| crystal | space group | case | method | remark | effective mass enhancement |
|---|---|---|---|---|---|
| orthorhombic Sn2Rh3CoSc2 | #69 | - | PBEsol+DMFT | doubtful: the result may owe much to the strain of another method's geometry | 1.262 |
| tetragonal Ga4Cr2Sc(1 0 1) slab | #139 | 3.9 Å film | PBEsol+DMFT | - | 1.472 |
| monoclinic Cr2Ti2C3(0 0 1) slab | #12 | 4.8 Å film | PBEsol+DMFT | - | 1.396 |
| monoclinic Cu2NiSb4 | #12 | - | PBEsol+DMFT | doubtful: the cells may differ in a second way, such as a distortion that only some of them made, so their differences needn't come from the stated change | 1.052 |